Computed values

AuCu3-type LaBi3 (111), 8.7 Å thick | PET-MAD-S 1.6 (machine-learned potential) | E_surf 0.37 J m-2
Ba2 O6 Sn1 Ti1 (Fm-3m) | SevenNet-0+D3(BJ) (machine-learned potential) | volume per atom 13.6 Å3/atom
Ba1 O6 Sr1 Ti1 Zr1 (Pmmm) | mBJ (remark: doubtful) | direction-averaged hole mass mh (harmonic mean) 1.642 m_e
As1 Mo1 P3 W1 (Cm), Se replacing As, dopant: Se, 25% | PBE | a-axis length 8.694 Å | lattice parameter b 3.235 Å | c-axis length 7.558 Å | avg. dopant–NN distance (6 neighbors) 2.593 Å | change in cell volume per atom 0.481 %
AlGaB2P4 (P-42m) | PBE | volume per atom 16.0 Å3/atom
beta-InSe, Zn replacing In, on 1 of 16 sublattice sites | LDA (remark: doubtful) | net spin magnetic moment per cell 0.000 μB | largest atomic spin magnetic moment 0.000 μB
ferroelectric LiNbO3 (R3c), (11-20) surface, 5.1 Å film | PBE | electron affinity (EA) 3.18 eV [experiment: LiNbO3 (R3c): electron affinity = 1.5 eV]
Mo2 O12 Te1 W1 (Cm) | PBEsol | volume per atom 13.8 Å3/atom
black As | PBE+D3(BJ) | density of states N(E) averaged over approximately EF ± 0.2 eV 0.077 states/eV per atom
Fe2 Ni1 Pt1 (110) (Pmmm), 6.3 Å thick | LDA | total magnetic moment per atom 1.67 Bohr magnetons per atom
Cu4 Ni1 (001) (C2/m), 16.3 Å thick | PBE | mean NN distance 2.503 Å | geometric slab thickness excluding atomic radii 15.02 Å | shortest interatomic distance 2.457 Å
antifluorite Li2Se (110), 8.5 Å thick | MACE-MPA-0 (machine-learned potential) | E_surf 0.42 J m-2